PBEsol gives randomly placed Cu atoms on Ta sites in Ta [Im-3m] (3.0 per 100 lattice sites) a shortest distance from Cu to the nearest Cu of 2.72 Å, a shortest distance from Cu to the nearest Ta of 2.77 Å and a shortest distance from Ta to the nearest Ta of 2.77 Å.